Calculated properties

Formula; Symmetry; Case; Method; Remark; Result; experiment
PbSn₂ZnS₄; Cm; neutral vacancy on the tin sublattice (VSn) (3-fold site), 32-atom cell; DSH; -; "calculated width of the largest electronic gap close to E_F 1.356 eV; calculated energy separation between the highest filled and lowest empty states 1.356 eV"; -
YS2; C2/m; (010) surface, 6.4 Å film; PET-OMat-S (machine-learned potential); -; γ_surf 0.70 J/m²; -
ordered PbSe₀.₄Te₀.₆; I4/mmm; (100) slab, 8.9 Å film; mBEEF; -; electron affinity 3.92 eV; -
Fe₂AlGe; P4/mmm; zinc at the iron position (ZnFe), 1 in 16; DFT (r2SCAN); doubtful: the cells may be in different spin or electronic states, so their differences needn't come from the stated change; "density of states N(E) averaged over approximately E_F ± 0.4 eV 0.494 states/eV per atom; spin polarization around the Fermi energy -1.18 %; largest atomic spin magnetic moment 1.399 Bohr magnetons"; -
GeSi11; P31m; Al substituting for Si (site 5 of 5), 1 in 66; DFT (r2SCAN); doubtful; substitution energy E_sub 0.63 eV; -
Zr₅Si₃; Fmmm; gallium at the silicon position (GaSi) (9-fold site), 1 in 12; HSEsol; -; density of states N(E) averaged over approximately E_F ± 0.4 eV 0.688 states/eV per atom; -
Sc4Ir3Ag; R-3m; neutral Ir-on-Ag antisite, 32-atom cell, from the pure elements; PET-MAD-S 1.6 (machine-learned potential); -; formation energy E_f -1.61 eV; -
Sc₂Ir; Fd3̄m; hafnium at the scandium position (HfSc) (6-fold site), 1 in 16; DFT-LDA; doubtful: it includes the strain energy of another functional's geometry; substitution energy E_sub -0.16 eV; -
CsNa2TaS4; I-42m; Pb substituting for Na, 1 in 8; DFT (PBEsol); -; "calculated width of the largest electronic gap close to E_F 1.784 eV; calculated energy separation between the highest filled and lowest empty states 0.301 eV"; -
MgSe; R3m; -; GW (G0W0 from r2SCAN); -; "calculated width of the largest electronic gap close to E_F 4.381 eV; calculated energy separation between the highest filled and lowest empty states 4.381 eV"; MgSe (zincblende, F-43m): band gap = 4.0 eV
AgSbS; Pnma; -; r2SCAN+D3(BJ)-ATM; -; volume per atom 26.7 Å3/atom; -
KMgBi; P4/nmm; neutral argon interstitial (Arᵢ), 24-atom cell, from the pure elements; DFT (r2SCAN); -; formation energy E_f 1.16 eV; -
manganese disilicide (MnSi₂); I4/mmm; (001) slab, 3.7 Å film; PBEsol+DMFT; -; "largest screened d-shell local moment in the paramagnetic phase 2.122 Bohr magnetons; maximum instantaneous local moment of a d shell 2.643 Bohr magnetons"; -
Mg₂Pb₅S₅Se₂; Cm; neutral vacancy on the sulfur sublattice (VS) (site 3 of 5), 42-atom cell, from the pure elements; DFT (PBEsol); doubtful: it relaxed to a cell whose proportions differ from the given one's by over 8%; formation energy E_f 1.92 eV; -
rocksaline MgMoN₂; -; manganese at the magnesium position (MnMg), 25% Mn; AM05+U; -; "total magnetization of the cell 5 Bohr magnetons; largest atomic spin magnetic moment 4.514 Bohr magnetons"; -
ordered CdS₀.₇₅Te₀.₂₅; Cm; -; LAK; -; calculated E_g 1.05 eV; -
W₂RuNi; I4/mmm; -; MS1; -; "density of states N(E) averaged over approximately E_F ± 0.2 eV 0.448 states/eV per atom; ⟨v_F⟩ 6.634 10⁵ m/s"; -
LaCuHf₂N₄; Cmcm; arsenic at the nitrogen position (AsN) (next to 4 Hf), 1 in 16; r2SCANh; -; "calculated width of the largest electronic gap close to E_F 0.958 eV; calculated energy separation between the highest filled and lowest empty states 0.958 eV"; -
Mo₂ReSSe₅; Cm; -; r2SCAN+D3(BJ); -; density of states N(E) averaged over approximately E_F ± 0.2 eV 0.510 states/eV per atom; -
NaSrVF6; P312; -; AK13; -; largest atomic spin magnetic moment 1.935 Bohr magnetons; -
Sr2NF; Fd-3m; -; r2SCAN+D4; -; volume per atom 18.7 Å3/atom; -
Pt₇Cu₅; P4mm; silver at the copper position (AgCu) (site 3 of 5), 20% Ag; DFT (r2SCAN); -; "a 2.765 Å; lattice parameter c 22.27 Å; average of the 12 shortest interatomic distances from the doping site 2.843 Å; ΔV_atom/V_atom 3.209 %"; -
Sr₂AgZn; P4/mmm; (110) slab, 10.9 Å film; DFT (r2SCAN); -; γ_surf 0.57 J/m²; -
RuRhPt₂Al₄; P4mm; -; DFT (r2SCAN); -; density of states N(E) averaged over approximately E_F ± 0.4 eV 0.264 states/eV per atom; -
Hf₃UN₄; Pm3̄m; -; MACE-MPA-0 (machine-learned potential); -; volume per atom 12.4 Å3/atom; -
Ta₂Ru₃Si₂; R3m; -; hybrid DFT (HSE06); -; "calculated width of the largest electronic gap close to E_F 0.879 eV; calculated energy separation between the highest filled and lowest empty states 0.879 eV"; -
Pd₂CuAl₄; P4/mmm; gallium at the aluminum position (GaAl), 1 in 16; DFT (r2SCAN); -; substitution energy E_sub 0.43 eV; -
FeCo₅Ni₂; I4/mmm; (100) slab, 3.5 Å film; DFT (PBEsol); -; work function 4.73 eV; -
AuSnSb₂; Cmmm; -; DFT (PBEsol); -; volume per atom 25.2 Å3/atom; -
BaMgPt2Al; I-4m2; (100) surface, 4.3 Å film; hybrid DFT (HSE06); -; work function 2.60 eV; -
HfCu₂Al; P6₃/mmc; neutral aluminum-on-hafnium antisite (AlHf), 32-atom cell; TM; -; density of states N(E) averaged over approximately E_F ± 0.4 eV 0.388 states/eV per atom; -
InSbTe₂; R3m; (112̄0) slab, 4.3 Å film; sX-LDA; -; calculated smallest valence-to-conduction band gap at the same k-point 1.261 eV; -